Calculated properties

| compound | symmetry | method | ΔHf [eV per atom] |
|---|---|---|---|
| Ca₂Pt₈Si | No. 38 | DFT (r2SCAN) | -0.78 |
| In₆PtY | No. 123 | DFT (r2SCAN) | -0.35 |
| Ca₂Cd₂KSb₃ | No. 62 | r2SCAN+rVV10 | -0.80 |
| Ba2Ag6In | P-3m1 | DFT (r2SCAN) | -0.21 |
| Li2Po | Fm-3m | r2SCAN+rVV10 | -0.98 |
| BaIn₆La | No. 25 | DFT (r2SCAN) | -0.49 |
| C12H15CuN3O5 | P-1 | r2SCAN+rVV10 | -0.35 |
| C₁₄H₁₃N₅O₅S | No. 2 | r2SCAN+rVV10 | -0.29 |
| Pd12Sn3Bi | P4/mmm | DFT (r2SCAN) | -0.43 |
| Al₄CuPt | No. 123 | DFT (r2SCAN) | -0.59 |
| FeMnTi₆ | No. 139 | DFT (r2SCAN) | -0.04 |
| Ni4As3Se5 | R3 | DFT (r2SCAN) | -0.30 |